First-principles data

crystal & space group & system & theory & remark & result \\
\hline
Si0.5Ge0.5(100)-(2×1), with one H on each dimer atom, then modified (added O: 13.1 per nm²) & - & recoil ejection of OH from the surface, kick along the outward normal to the group OH as a whole, which has 1 O-Si bond to the surface and whose O lies 0.26 Å below the highest atom, 1.22 nm² cell at 0 K & r2SCAN molecular dynamics & not checked against measurements & outward translational energy of desorbed OH (estimated, 7.268 eV recoil) 0.51 eV; outward translational energy of desorbed OH (estimated, 8.484 eV recoil) 2.06 eV \\
homogeneous gas reaction in which TaF$_5$ and BBr$_3$ swap ligands to yield TaBrF$_4$ and BBr$_2$F & - & - & ωB97X-D3(BJ) & - & ΔS‡ at 298 K and 1 bar, singlet, vs. separated reactants -168.4 J/(mol K); zero-point term in the enthalpy of activation for the singlet pathway, referenced to separated reactants 0.7 kJ/mol \\
Pb on W's site in free-standing monolayer 2H-WSe2 & - & - & HSE06 & a charge is only barely stable & most positive stable charge state 1 e; lowest stable charge state -2 e \\
Al(CH$_3$)$_2$Cl* dissociation to Al(CH$_3$)Cl* + CH$_3$* on Ni$_2$Al$_3$(10-11)-Al & - & - & rev-vdW-DF2 & this method puts whole depositions too far uphill & reaction energy relative to isolated adsorbed species, without coadsorbate interactions -0.25 eV \\
reaction Al(CH3CH(CH2)CH3)I* → AlI* + CH3CH(CH2)CH3* on Al/Cu-terminated η2-CuAl(001) (axes b < c < a) & - & - & r2SCAN+rVV10//rev-vdW-DF2 & the same calculation in rev-vdW-DF2 missed its lab check & activation barrier relative to the adsorbed reactant 0.65 eV \\
MoF$_6$(ads) on B-precovered Mo(110) with an B areal density of 23.2 × 10^14 cm⁻² & - & lateral cell area: 1.12 nm² & rev-vdW-DF2 & this method missed its lab check on clean surfaces & surface binding energy of the adsorbate, E$_b$ (negative if bound) -0.83 eV; ΔΔE_ads vs. clean surface (positive = weaker binding) 1.76 eV \\
Ge(GeH$_3$)$_2$(OH)-GeH$_3$ + H2O + H$_3$O⁺ in water, Ge-Ge bond cleavage by acid hydrolysis (cluster model of germanium) & - & with 3 extra water molecules treated explicitly, 1 mol L⁻¹ etchant, direct pathway involving no adduct & ωB97M-V/C-PCM//B3LYP-D4 & this method missed its lab check; probably too high, as the hydronium must stay beside the bond & Gibbs free energy of the reactant complex relative to the separated reactants at 25 °C 25.4 kJ/mol; TS ΔG relative to infinitely separated reactants, Ge-O bond formation, Ge-Ge bond cleavage and H transfer, 25 °C 184.7 kJ/mol; ΔG(separated reactants → product complex) at 25 °C 34.0 kJ/mol \\
bixbyite In$_2$O$_3$ exposing an adsorbate-free (111) plane & - & surface In atom (bonded to 5 O, and to N of the adsorbate; 1.2 Å below the adsorbate-free surface's top heavy atom) beside intact adsorbed SiMe3(NMe2), θ = 0.56 nm⁻² & PBEsol ΔSCF on r2SCAN+rVV10 geometries & its lab check passed, but had no case like this; its calibration, in a metal, may not carry over & In 3d5/2 core-level binding energy (CLBE, from the surface's pre-adsorption vacuum level, aligned to one measured peak) 449.41 eV \\
amorphous indium-zinc oxide (1:3 In:Zn) & - & Zn atom (bonded to 4 O; 3.80 Å from the defect) at an O vacancy holding one H (charge -1; as H on metal; the missing O was bonded to 1 In and 3 Zn; nearest metals Zn at 1.5 Å, Zn at 1.9 Å, In at 2.2 Å, Zn at 2.7 Å and Zn at 2.9 Å) & r2SCAN & such values missed their lab check; a learned potential made the glass; it may ionize in a larger cell; metals trap two of the electrons, and in HSE06 such forms are almost never as stable as charge +1 & ⁶⁷Zn NMR quadrupolar coupling parameter C_Q -15.6 MHz; asymmetry η$_Q$ of the quadrupole coupling tensor 0.71 \\
zirconium orthosilicate & No. 141 & interstitial ruthenium diffusion, path: the lowest for long-range travel, charge +1 & PBEsol & a change of spin could lower the barrier; a rival form or path lies close; not checked against measurements & migration volume (positive if pressure raises the barrier) 1.4 Å³ \\
gaseous AlHMe2 & - & name: hydridodimethylaluminium (DMAH) & binary-encounter-Bethe (BEB) theory on G0W0 levels//ωB97X-D3(BJ) & not checked against measurements & total electron-impact ionization cross section Q$_{ion}$(100 eV) 9.68 Å²; total electron-impact ionization cross section Q$_{ion}$(200 eV) 7.34 Å²; total electron-impact ionization cross section Q$_{ion}$(500 eV) 4.15 Å²; total electron-impact ionization cross section Q$_{ion}$(1000 eV) 2.48 Å² \\
Ti(CH3)2Cp2 adsorbed on Si-terminated C54-TiSi2(111) precovered with 7.7 CH3 per nm² & - & 1.82 nm² cell & r2SCAN+rVV10//rev-vdW-DF2 & the same calculation in rev-vdW-DF2 missed its lab check on clean surfaces; the surface itself rearranges & surface binding energy of the adsorbate, E$_b$ (negative if bound) -0.63 eV; ΔΔE_ads vs. clean surface (positive = weaker binding) 0.08 eV \\
diffusion of the pair of substitutional Ru and a vacancy on Al sites along the Σ5 (310)[001] symmetric tilt grain boundary in CsCl-type RhAl & - & - & r2SCAN & not checked against measurements; a path might leave an antisite behind; not relaxed in its magnetic state & E$_m$ along [1-30] 4.27 eV \\
MoS$_2$ (2H polytype, P63/mmc) containing 5.8×10²⁰ Ta atoms per cm³ on 3.12% of its Mo lattice sites & - & layered crystal in bulk form, neutral dopant superlattice, r2SCAN+rVV10 cell parameters of the undoped host, SOC excluded & HSE06 on r2SCAN+rVV10 geometries & this method missed its lab check & rigid-band optical mass of the undoped host at the same hole density 0.790 m_e; unscreened Drude plasma frequency of the pure host with equivalent rigid-band hole doping 1.00 eV \\
O vacancy with added 2 H near the interface of SiO2 on the polar faces of 4H-SiC & - & a-SiO$_2$, 5.0 Å from interface 1 with the Si-terminated (0001) face of 4H-SiC & r2SCAN & one site in one model; not checked against measurements & passivation energy E$_{pass}$ vs. H$_2$ molecules at E$_F$ = E$_v$ + E$_g$/2 of 4H-SiC (exothermic if negative) -1.47 eV \\
a-SiBCN containing 8 at.% H (Si$_{28}$B$_{24}$N$_{54}$C$_8$H$_{10}$ cell) & - & reaction Si-N + CH3OH → Si-OCH3 + H-N of one molecule with one Si-N bond, for one representative 1.79 Å Si–N bond, attacked Si coordinated by 4 N, leaving N by 3 Si, at 114° and 132° to the breaking bond & PBE0-D3(BJ) on r2SCAN+rVV10 geometries & the glass is a bond-switching model; this glass's gap and easiest reactions may be those of defects & computed band gap at Γ of the host cell before the molecule is added 4.09 eV; computed supercell band gap at Γ with the unreacted molecule nearby 4.08 eV \\
cristobalite-like GeSe2 & I-42d & Bi on Ge's site, with the pure elements as reservoirs & HSE06 & not checked against measurements & midgap formation energy 1.24 eV; defect charge state q (E$_F$ at midgap) -1 e; formation energy (charge +1, Fermi level at VBM) 0.77 eV; formation energy (charge 0, Fermi level at VBM) 1.56 eV; formation energy (charge -1, Fermi level at VBM) 2.46 eV \\
otherwise passivated Si(001)-(2×1):Cl surface & - & reaction F* + H* → HF(g) (recombinative desorption) at the two atoms of one dimer (Si-F and Si-H), lateral cell size 2.36 nm² & HSE06-D3(BJ)//r2SCAN+rVV10 with a CCSD(T) cluster correction & not checked against measurements & reaction energy ΔE with the products at infinite separation 3.12 eV; ΔE$_{rxn}$ to the adsorbed products, prior to product desorption 2.75 eV; desorption energy of the gas-phase product 0.37 eV \\
the reaction Ir(CH2CHCH2)3* → Ir(CH2CHCH2)2* + CH2CHCH2* on Ir(111) precovered with 5.0 O per nm² & - & 1.61 nm² cell & rev-vdW-DF2 & this method missed its lab check on clean surfaces' barriers; DFT didn't follow the whole path; the clean surface's value is doubtful; it binds differently on the clean surface & TS energy shift, covered minus clean surface, gas-referenced 0.06 eV \\
α-quartz SiO$_2$(10-10) with 7.6 vicinal silanols per 100 Å² & - & etch step (*O)3SiF + HF(g) → (*O)2SiF2 + *OH (HF breaking the Si-O back bond, with a neighbouring group of the surface as the proton's relay), 1.31 nm² slab model & transition-state theory on RPBE//r2SCAN+rVV10 & r2SCAN+rVV10 missed its lab check on barriers & log10 of the reaction rate per free site in s⁻¹ from the gas phase at 1 Torr and 25 °C -31.9; log10 of the reaction rate per free site in s⁻¹ from the gas phase at 1 Torr and 250 °C -17.4; log10 of the reaction rate per free site in s⁻¹ from the gas phase at 1 Torr and 600 °C -9.7; log10 of the rate constant in s⁻¹ for passage from the adsorbed state through the TS at 25 °C -25.8; log10 of the rate constant in s⁻¹ for passage from the adsorbed state through the TS at 250 °C -9.6 \\
vacuum-separated Hf$_{0.5}$Zr$_{0.5}$O$_2$ (201) slab containing 8 cation planes and constructed from the antipolar orthorhombic structure (space group Pbca) & - & indices in the a, b, c = 10.0, 5.2, 5.1 Å setting, Hf/Zr alternating plane by plane, after adsorption of 6 H$_2$O per side per 75 Å² cell & r2SCAN+rVV10 & not checked against measurements; some molecules are loosely bound and turn easily; sensitive to the arrangement of H & mean QTAIM charge of the cations in cation plane 7 from the surface with the higher vacuum level 2.68 e; mean QTAIM charge of the cations in cation plane 8 from the surface with the higher vacuum level 2.66 e \\
an extra Rh atom in amorphous silicon oxycarbide with 9% C and no H & - & mean over cells' lowest sites & r2SCAN & not checked against measurements; the glass is a bond-switching model & ε(+2/+1) − E$_v$ 0.24 eV; ε(+1/0) − E$_v$ 2.12 eV; acceptor ionization energy (0/-1) 3.05 eV \\
a free-standing (10-10) film of 3 cation layers cut from α (corundum, R-3c) Ga2O3 & - & indexed on a 5.0 × 5.0 × 13.4 Å cell, bare & one-shot HSE06 on r2SCAN+rVV10 orbitals and geometries & not checked against measurements; the film left that phase as it relaxed, and what it became depends on the search; the k-mesh can miss a band edge & ionisation potential referenced to the higher of the two faces' vacuum levels 8.80 eV; E$_{vac}$ − E$_{VBM}$ at the surface with the lower E$_{vac}$ 8.14 eV; electron affinity E$_{ea}$ of the termination with the higher vacuum energy 5.11 eV; E$_{vac}$ − E$_{CBM}$ on the side where the vacuum level is lower 4.44 eV; computed energy band gap (counting any surface states) 3.69 eV \\
Al$_2$O$_3$ on (0001) GaN & - & O atom (bonded to 3 Al at 1.73 to 1.86 Å; 2.4 Å from the defect's centre; 3.4 Å into the amorphous Al2O3 from the interface at the N face (000-1) of GaN) at interstitial H (charge -1; 5.2 Å into the amorphous Al2O3 from the interface at the Ga face (0001) of GaN) in a stack & HSE06 ΔSCF & atoms' shifts narrowly missed their lab check; one small model of the interface; the glass has partly ordered; atoms move off their sites & O 1s binding energy shift relative to the average inside the defect-free amorphous Al$_2$O$_3$ -1.85 eV \\